Calculated properties

Compound; Symmetry; Case; observed; Method; Remark; Result
orthorhombic V2O5; #59; -; formation enthalpy -1551 kJ/mol (orthorhombic, 298 K); r²SCAN+rVV10; -; formation energy -2.51 eV/atom
Mg3CdSb8; #21; temperature: 900, bands: hse06, carriers: electrons, doping: 19; -; strained cells' stresses (r²SCAN+rVV10); -; longitudinal modulus, as AMSET was given it 54 GPa
Ca10Cr4O17(PO4)2; #1; -; -; r²SCAN+U; the magnetic order is undecided; magnetic moment 0.10 μB/atom
Ho5Al4; #193; -; -; DFT (r2SCAN); -; bulk modulus 61 GPa